bare TiN(100), reaction Ru(tmm)(CO)3 → Ru(tmm)(CO)2* + CO* (Ru(tmm)(CO)3 = tricarbonyl(trimethylenemethane)ruthenium) at a full inhibitor layer of diethyl disulfide (bound by Et2S2 → 2 C2H5S*; 2.8 per nm²), 1.78 nm² cell, gas at 10 Pa / transition-state theory on optB88-vdW//r2SCAN+rVV10 (remark: not checked against measurements; with estimated vibrations) / log10 of the reverse rate constant in s⁻¹ at 250 °C 0.0
bare W(110) slab, reaction MoCp2H2 → MoH(C5H5)2* + H* (MoCp2H2 = bis(cyclopentadienyl)dihydridomolybdenum) at a full inhibitor layer of aniline (bound by aniline → C6H6N* + ½ H2; 2.7 per nm²), less one molecule per cell,, 1.48 nm² cell, gas at 10 Pa / transition-state theory on r2SCAN+rVV10 (remark: not checked against measurements; from a constrained structure, not a true saddle; other bonds change too; with estimated vibrations) / log10 of the reverse rate constant in s⁻¹ at 250 °C 9.7
bare Cu(111), reaction [C7H5O2]* + HfCl4 → Cl* + [C7H5O2]HfCl3* at a full inhibitor layer of benzoic acid (bound by PhCOOH → C7H5O2* + ½ H2; 5.4 per nm²), 1.48 nm² cell, gas at 10 Pa / transition-state theory on r2SCAN+rVV10 (remark: not checked against measurements; a chelated product may be lower; an inhibitor lifts off the surface, over an unknown barrier; from a constrained structure, not a true saddle; includes a rearrangement of the surface; the top may be a constrained point on the way into the layer; with estimated vibrations) / log10 of the reverse rate constant in s⁻¹ at 250 °C -6.8
bare Ru(0001) slab, reaction TiI4 → TiI3* + I* at a full inhibitor layer of aniline (bound by aniline → C6H6N* + ½ H2; 1.9 per nm²), less one molecule per cell,, 1.57 nm² cell, gas at 10 Pa / transition-state theory on optB88-vdW//r2SCAN+rVV10 (remark: not checked against measurements; an unconfirmed saddle; other bonds change too; with estimated vibrations) / log10 of the reverse rate constant in s⁻¹ at 400 °C 12.2 / decadic logarithm of the reaction probability per incident molecule at 400 °C 0.0
amorphous HfO2 with 6.7 F per nm², reaction [C4H9S]* + MoO2Cl2 → Cl* + [C4H9S]MoO2Cl at a full inhibitor layer of butanethiol (bound by BuSH + F* → C4H9S* + HF; 4.2 per nm²), less one molecule per cell,, 1.19 nm² cell, gas at 10 Pa / transition-state theory on rev-vdW-DF2//r2SCAN+rVV10 (remark: not checked against measurements; from a constrained structure, not a true saddle; one patch of a glass that a learned potential made; other bonds change too; the slab has a lower form; the true top may be higher; with estimated vibrations) / log10 of the reverse rate constant in s⁻¹ at 400 °C 9.6
bare Mo(110), reaction CH3S* → CH3* + S* at a full inhibitor layer of methanethiol (bound by MeSH → CH3S* + ½ H2; 7.8 per nm²), 1.54 nm² cell / transition-state theory on optB88-vdW//r2SCAN+rVV10 (remark: r2SCAN+rVV10 missed its lab check on layers' densities and losses; the products may lie far above their lowest places; with estimated vibrations) / log10 of the reverse rate constant in s⁻¹ at 250 °C 4.8
a-Al$_{2}$O$_{3}$ (F coverage: 7.2 nm⁻²), reaction Hf(OtBu)4 → Hf(OtBu)3* + OtBu* (Hf(OtBu)4 = tetrakis(tert-butoxo)hafnium), 2.22 nm² cell, gas at 10 Pa / transition-state theory on r2SCAN+rVV10 (remark: this method missed its lab check on sticking probabilities; a higher saddle may lie on the way; an unconfirmed saddle; one patch of a glass that a learned potential made; the slab has a lower form; with estimated vibrations) / log10 of the reverse rate constant in s⁻¹ at 250 °C -1.2 / decadic logarithm of the reaction probability per incident molecule at 250 °C 0.0